compound & symmetry & case & functional & remark & result \\
\hline
loss of one H atom from adsorbed NH$_2$ to the Ru(10$\bar{1}$5) surface, leaving NH* and H* & - & - & RPBE//rev-vdW-DF2 & - & energy barrier for the surface reaction from the adsorbed initial state 1.33 eV \\
h-BN-like GaN with 29.2% Sc substitution on the cation sublattice, layers constrained to be planar & - & stress-free, one quasi-random Ga34Sc14N48 cell & GGA-PBEsol & - & lattice parameter a 3.435 Å; lattice constant c 4.549 Å \\
otherwise H-covered Si(001)-(2×1) with an in-plane strain of +3.0% & - & reaction Cl* + H* → HCl(g) (recombinative desorption) at the two atoms of one dimer (Si-Cl and Si-H), 2.51 nm² cell & RPBE//r2SCAN+rVV10 & r2SCAN+rVV10 missed its lab check on barriers; no saddle was found & activation energy E$_a$ 2.51 eV \\
monoclinic HfO$_2$($\bar{1}$11) after chlorination, carrying 2.3 terminal Cl/nm² and 6.9 bridging Cl/nm² & - & etch step *HfCl2 + *O + HF(g) + H2O(g) → *HfCl2-F + *O-H + H2O(g) (HF splitting its H-F bond over HfCl2 and O, with H2O as the proton's relay), at a site where one Hf atom starts bonded to O at 1.98, O at 2.03, O at 2.06, O at 2.17, O at 2.31, Cl at 2.42, Cl at 2.73 Å, 1.31 nm² cell & transition-state theory on ωB97M-V//r2SCAN+rVV10 & not checked against measurements; a barrierless path may exist; a higher saddle may lie on the way; includes the strain of a crowded layer; the products lie above the transition state & log10 of the kinetic constant in s⁻¹ for the adsorbed molecule passing over the barrier at 25 °C -8.9; log10 of the kinetic constant in s⁻¹ for the adsorbed molecule passing over the barrier at 250 °C -0.7; log10 of the kinetic constant in s⁻¹ for the adsorbed molecule passing over the barrier at 600 °C 3.6 \\
Pca2₁ Hf$_{0.25}$Zr$_{0.75}$O$_2$ with 6.25% Ba on cation sites, compensated by vacancies on 3.12% of O sites & - & stress-free, one quasi-random Zr23Hf7Ba2O62 cell, single domain, axis 1 the long one and 3 along the polarization as counted from fluorite & r2SCAN+rVV10 & not checked against measurements & C$_{44}$ 84 GPa; C$_{55}$ 78 GPa; C$_{66}$ 102 GPa \\
one N atom replacing one O atom in amorphous In-Ga-Zn oxide (In:Ga:Zn atomic ratio 3:1:1) & - & mean over sites & HISS & a learned potential made the glass; not checked against measurements, and a related check on crystals missed; the sites that gave a value needn't be typical & incorporation energy of ½N$_2$ into the O vacancy (initial charge +2, final charge -1, Fermi energy at the CBM, negative if exothermic) 0.17 eV \\
quartz (silica) & P3$_2$21 & boron–vacancy complex ($\mathrm{B_{Si}}$–$\mathrm{V_{O}}$), charge 0, spin 1/2, about C1 symmetry, nucleus: O with 1 B at 1.37 Å and 1 Si at 1.62 Å, 4.02 Å from the atom with the most spin & r2SCAN on HSE06 geometries & in a test radical the isotropic part was over 25% off the all-electron value & a$_{iso}$(¹⁷O) -4.55 MHz; axial component of the ¹⁷O hyperfine tensor, (A∥ − A$_{iso}$)/2 -0.77 MHz \\
amorphous Ga2O3 & - & O atom (bonded to 3 Ga; 2.45 Å from the defect) at an O vacancy (charge 0; the missing O was bonded to 4 Ga; nearest metals Ga at 1.5 Å, Ga at 1.8 Å, Ga at 2.3 Å, Ga at 2.3 Å and Ga at 3.4 Å) & r²SCAN & not checked against measurements; a learned potential made the glass; with the core hole its sign may differ & O 1s XPS binding energy shift (initial-state approximation) referenced to the mean of all O sites in the defect-free film -0.39 eV; ΔE$_B$(O 1s, initial state) with respect to the same site in the defect-free cell 0.36 eV \\
intermediate in the aqueous cleavage of the B-F bond of [B(OH)2F-F]⁻ by acid hydrolysis with H3O⁺ & - & 3 further explicit waters, etchant at 1 mol/L, dissociative path; at this point: with the bond broken and nothing in its place & ωB97M-V/SMD//B3LYP-D4 & - & IAO charge on the central B atom 1.06 e; IAO atomic charge on the departing F atom -0.59 e \\
clean surface of InGaZnO$_4$ in the amorphous phase & - & Si atom (in Cl5Si2; bonded to 2 Cl and Si, and to O of the surface) of reacted Si2Cl6 (split into Cl5Si2 (on O and Zn) and Cl (on Ga)), coverage 0.86 per nm² & HSE06 ΔSCF on r2SCAN+rVV10 geometries & its lab check passed, but had no case like this; one small patch, and a learned potential made the glass; other products may be lower & Si 2p3/2 binding energy (referenced to the vacuum level of the adsorbate-free surface, calibrated to one measured line) 108.41 eV \\
gaseous CrO2F2 & - & name: difluorodioxochromium & ωB97X-D3(BJ) & - & ZPE correction 0.343 eV; min. harmonic vib. freq. 233 1/cm; ω$_{max}$ (harmonic) 1179 1/cm \\
pristine RuAl(110) & - & N atom (bonded to H and 2 C, and to Ru of the surface) of intact adsorbed HNEtMe, coverage 1.00 per nm² & r2SCAN+rVV10 & - & length of the N–H bond 1.02 Å; length of the N–C bond 1.48 Å; d(N–Ru_surf) 2.28 Å; height above the topmost non-hydrogen atom of the adsorbate-free surface 2.4 Å \\